Calculated properties

At the PBEsol+DMFT level, the (11-20) Ti2Cr2C3N surface in R-3m (4.4 Å slab) shows a theoretical band gap of 0.00 eV.
According to PET-OMat-S (machine-learned potential), Mo2Ru5 in R-3m has a formation energy from the elements of 0.13 eV/atom.
At the PBEsol level, a palladium dopant on a calcium site in cubic calcium fluoride (1 out of 8) shows a total spin moment per cell of 2 Bohr magnetons and a largest local magnetic moment (spin contribution) of 1.444 Bohr magnetons.
According to PBEsol0, a rhodium dopant on an aluminum site in Ta3Al2C in P4_132 (1 out of 8) (remark: doubtful) has a theoretical widest band gap in the vicinity of the Fermi level of 0.625 eV.
At the HSE03 level, a film with its surfaces parallel to the (100) planes of Pt5Ag6 (~9 Å thick ({211} of the parent cubic lattice), outermost Pt replaced by Ni) shows a density of states within about 0.2 eV of the Fermi energy of 0.305 states/eV per atom, a spin polarisation in the vicinity of the Fermi level of -0.27 % and a largest local magnetic moment (spin contribution) of 1.022 Bohr magnetons.
At the LDA level, TiMoC in R3m shows a density of states within about 0.4 eV of the Fermi energy of 0.755 states/eV per atom.
At the PBEsol level, Ca3YAu4 in Im-3m shows a density of states within about 0.4 eV of the Fermi energy of 0.621 states/eV per atom.
At the optB86b-vdW level, the (1 1 0) VMoFe2 surface in P4/mmm (7.7 Å slab) shows an E_vac − EF of 4.81 eV.
At the HSE06 level, a chlorine dopant on a selenium site (site 1 of 6) in TaMo3Se6Te2 in P3m1 (1 out of 18) shows a largest local magnetic moment (spin contribution) of 0.475 Bohr magnetons.
At the r2SCAN level, the (0 1 0) SrRu2Ge2 surface in Fddd (7.8 Å slab) shows a density of states within about 0.2 eV of the Fermi energy of 0.640 states/eV per atom.
At the r2SCAN level, the (11-20) Ru3Ni surface in P-6m2 (8.0 Å slab) shows a ⟨dNN⟩ of 2.489 angstrom, a film thickness t from the outermost nuclear positions of 6.617 angstrom and a shortest interatomic distance d_min of 2.355 angstrom.
According to PBEsol, a neutral O interstitial in Ca5Mg in P4/mmm (24-atom cell) has a density of states within about 0.4 eV of the Fermi energy of 1.072 states/eV per atom.
At the HSE06 level, a neutral P vacancy in MgCuP in F-43m (24-atom cell, from the pure elements) (remark: doubtful: it includes the strain energy of another functional's geometry) shows a defect formation enthalpy ΔHf of 2.26 eV.
At the HSEsol level, the (1 0 0) SrCaCr2O8 surface in I-4m2 (11.1 Å slab) shows an electron affinity (EA) of 4.46 eV.
At the HSE06 level, PdNi5Se8 in I-4m2 shows a density of states within about 0.4 eV of the Fermi energy of 0.419 states/eV per atom.
According to HSE06, SmPdP in P6_3/mmc has a theoretical band gap of 0.00 eV.
At the PBEsol+D3(BJ) level, the (1 0 0) Ba4Bi2O surface in I4mm (5.2 Å slab) shows an ionization potential (IP) of 1.57 eV.
At the HSE06 level, a neutral Ti-on-Nb antisite (next to 2 Cu, 8 Nb and 4 Ti) in TiNb2Cu in P4mm (32-atom cell) shows a density of states within about 0.4 eV of the Fermi energy of 0.781 states/eV per atom.
At the r2SCAN0+SOC level, a bismuth dopant on an antimony site in In4GaP3Sb2 in F222 (1 out of 6) shows a theoretical widest band gap in the vicinity of the Fermi level of 1.053 eV and a theoretical energy gap between occupied and unoccupied states of 1.053 eV.
At the PBEsol level, Mg8Bi in I4/mmm shows a bulk modulus B0 of 39 GPa.
At the r2SCAN level, neutral antimony on the germanium site (site 2 of 2) in La8Ge5Sb in I-4 (pure-element reservoirs, 28-atom supercell) shows a defect formation enthalpy ΔHf of -0.78 eV.
At the PET-OMat-S (machine-learned potential) level, VWO5 in C2/c shows a bulk modulus B0 of 61 GPa.
According to PBEsol, a tellurium dopant on a boron site in CuBS2 in I-42d (1 out of 8) has a substitution energy E_sub of 3.84 eV.
At the HSE06 level, the (0 1 0) WCrO4 surface in Cmmm (10.0 Å slab) (remark: not the ground state) shows a theoretical band gap of 0.00 eV.
At the MVS level, Ga2BN2P in Imm2 shows a reciprocal of the direction-averaged inverse hole effective mass of 0.356 m₀.
According to HSE06, the (110) surface of Mg13Mn in C2/m (14.2 Å film) (remark: not the ground state) has a net spin moment of 0.27 μ_B/atom.
At the HSE06 level, the (1 0 0) LaSnO surface in P4/nmm (8.1 Å slab) (remark: doubtful: it includes the strain energy of another functional's geometry) shows a specific surface energy of 0.63 J/m^2.
According to r2SCAN+D3(BJ)-ATM, indium disilicate (In2Si2O7) in C2/m has a theoretical widest band gap in the vicinity of the Fermi level of 3.668 eV and a theoretical energy gap between occupied and unoccupied states of 3.668 eV.
According to mBEEF, Y3AuZn2 in P4/mmm has a density of states within about 0.4 eV of the Fermi energy of 0.667 states/eV per atom.
According to HSE06, the (100) surface of CaMgGa3 in I-4m2 (4.2 Å film) has a density of states within about 0.2 eV of the Fermi energy of 0.335 states/eV per atom.
At the revTPSS level, Sb substituting for Se in NaAlSe2 in C2/c (1 in 16) shows a theoretical widest band gap in the vicinity of the Fermi level of 1.767 eV and a theoretical energy gap between occupied and unoccupied states of 0.374 eV.
According to PBEsol, an antimony dopant on a silicon site (site 1 of 2) in NbMoSi2C4 in P3m1 (1 out of 8) has a density of states within about 0.4 eV of the Fermi energy of 0.475 states/eV per atom.